Relaxed structures from a DFT study of Nb on Hf's site next to interstitial F in HfO2 (P21/c)

They can include metastable forms, forms that only their symmetry keeps from distorting, and reference structures, such as a clean host or a free molecule. Many lattices were held, and may come from another functional. Learned potentials proposed many of the starting structures, and made any amorphous part.

A supercell with the defect (1 F, 47 Hf, 1 Nb and 96 O atoms, charge +1, net moment 1 μB), relaxed in HSE06:
145
Lattice="-4.2489 10.3633 -5.2169 4.2489 10.3633 5.2169 11.0918 -5.1816 -5.2374" pbc="T T T"
Hf 7.73 5.366 -8.875
F 8.422 7.442 -8.47
O 6.166 6.474 -7.922
O 6.67 3.846 -7.732
O 6.608 9.054 -7.725
O 8.471 0.871 -7.044
O 3.36 6.052 -7.033
O 8.471 11.214 -7.03
O 8.485 5.796 -6.804
Hf 5.074 10.144 -6.752
Hf 5.075 4.972 -6.742
Hf 7.343 7.561 -6.358
Hf 7.28 2.356 -6.321
Hf 2.188 7.554 -6.305
O 9.103 3.403 -6.07
O 9.05 8.622 -6.068
O 9.033 -1.718 -6.027
O 3.899 3.461 -6.021
O -1.228 8.688 -5.981
O 3.895 8.651 -6.021
O 5.74 1.252 -5.351
O 10.811 6.365 -5.407
O 10.857 11.623 -5.35
O 10.897 -3.893 -5.323
O 10.852 1.246 -5.342
O 0.611 6.446 -5.334
O 5.743 6.437 -5.343
O 0.672 11.625 -5.347
O 5.738 11.615 -5.341
O 6.222 3.915 -5.121
O 1.091 9.103 -5.081
O 6.236 9.088 -5.138
O -1.897 11.605 -4.89
O 8.047 1.728 -4.445
O 2.938 6.886 -4.429
O 8.028 6.94 -4.424
O 2.944 12.08 -4.426
O 8.046 12.084 -4.432
Hf 4.657 7.98 -4.153
Hf 9.775 -2.375 -4.138
Hf 4.64 2.803 -4.143
Hf 9.769 2.78 -4.119
Hf -0.468 7.982 -4.127
Hf 9.746 7.998 -4.149
Hf -0.495 13.17 -4.147
Hf 4.651 13.175 -4.145
Hf 9.754 13.17 -4.149
Hf 6.872 0.215 -3.706
Hf 11.999 0.212 -3.713
Hf 1.753 5.399 -3.707
Hf 6.873 5.407 -3.716
Hf 11.989 5.396 -3.697
Hf 1.754 10.594 -3.702
Hf 6.865 10.575 -3.714
Hf 11.974 10.575 -3.715
Hf 6.875 15.761 -3.706
O 8.599 4.313 -3.45
O 8.577 -0.876 -3.428
O 3.448 4.282 -3.395
O 3.452 9.475 -3.415
O 8.596 9.501 -3.436
O 3.465 14.675 -3.418
O 8.592 14.67 -3.416
O -1.633 9.482 -3.294
O 10.43 6.523 -2.757
O 5.305 1.333 -2.742
O 10.423 1.341 -2.73
O 0.195 6.525 -2.725
O 5.296 6.507 -2.729
O 0.117 11.658 -2.725
O 5.3 11.694 -2.737
O 10.415 11.706 -2.732
O 5.304 16.88 -2.734
O 5.773 -1.329 -2.491
O 10.905 3.847 -2.515
O 0.645 3.86 -2.532
O 5.773 3.852 -2.5
O 5.776 9.025 -2.518
O 10.894 9.037 -2.506
O 0.666 14.181 -2.508
O 5.78 14.211 -2.512
O 0.615 9.053 -2.442
O 2.544 0.935 -1.873
O 7.619 0.886 -1.836
O 2.491 6.051 -1.809
O 7.62 6.056 -1.834
O 12.735 6.061 -1.823
O 2.484 11.241 -1.828
O 7.609 11.232 -1.831
O 2.498 16.43 -1.813
Hf 4.229 -0.211 -1.526
Hf -0.909 4.975 -1.528
Hf 4.2 4.954 -1.522
Hf 9.332 4.971 -1.546
Nb -0.933 10.078 -1.46
Hf 4.207 10.144 -1.549
Hf 9.319 10.142 -1.538
Hf -0.886 15.345 -1.538
Hf 4.21 15.328 -1.541
Hf 1.268 2.398 -1.17
Hf 6.449 2.378 -1.1
Hf 11.554 2.372 -1.094
Hf 1.33 7.548 -1.079
Hf 6.431 7.545 -1.1
Hf 11.556 7.565 -1.093
Hf 1.298 12.725 -1.106
Hf 6.435 12.734 -1.101
Hf 1.331 17.93 -1.079
O 2.979 3.471 -0.766
O 8.159 3.476 -0.813
O 13.282 3.457 -0.823
O 8.143 8.644 -0.813
O 3.029 8.653 -0.799
O 3.019 13.822 -0.82
O 4.862 6.432 -0.118
O 9.993 6.438 -0.135
O 4.858 11.616 -0.129
O 0.261 3.917 0.103
O 5.31 3.904 0.121
O 10.473 3.925 0.095
O 0.202 9.122 0.101
O 5.344 9.101 0.1
O 10.455 9.102 0.106
O 0.232 14.274 0.112
O 5.334 14.29 0.093
O 0.237 19.499 0.14
O 7.177 6.887 0.78
O 12.311 6.896 0.786
O 2.033 6.952 0.818
O 2.027 12.088 0.786
O 7.18 12.063 0.774
O 2.06 17.28 0.811
Hf 3.757 13.177 1.047
Hf 3.779 7.993 1.084
Hf 8.887 7.984 1.072
Hf 5.997 5.396 1.519
Hf 5.998 10.565 1.491
O 2.707 4.445 1.741
O 2.616 9.506 1.817
O 7.705 9.474 1.816
O 2.596 14.678 1.8
O 4.452 6.535 2.501
O 4.437 11.705 2.482
O 4.919 9.049 2.731
Hf 3.352 10.153 3.706
